Calculations on a Zn atom (bonded to 4 O; 2.74 Å from the defect) at interstitial H (charge -1; as a hydroxyl; nearest metals Ga at 2.3 Å, Zn at 2.4 Å, Zn at 2.7 Å, Ga at 2.8 Å and In at 2.9 Å) in low-density non-crystalline InGaZnO4 (mass density 5.53 g/cm³) with DFT-r2SCAN (remark: such values missed their lab check; a learned potential made the glass; metals trap two of the electrons, and in HSE06 such forms are almost never as stable as charge +1; the sign means little, as η is near 1) yield a ⁶⁷Zn quadrupolar coupling constant C_Q of -14.0 MHz and an electric field gradient asymmetry parameter of 0.92.